First-principles data

Within r2SCAN+U, Ag2FeF6 (C2/m) is found to have a saturation magnetisation μ_0M_s of 0.38 T and a spin polarisation P(E_F) of 100 %. Ca3Mg2Ni13 (R-3m) was studied in r2SCAN meta-GGA, where its saturation magnetisation μ_0M_s equals 0.22 T and its spin polarisation P(E_F) equals -40 %. Within r2SCAN meta-GGA, La4Ge2Sb (I-42d) is found to have a saturation magnetisation μ_0M_s of 0.030 T and a spin polarisation P(E_F) of 21 %. Within r2SCAN meta-GGA, CoNi2Cu (R3m) is found to have a saturation magnetisation μ_0M_s of 0.85 T and a spin polarisation P(E_F) of -68 %.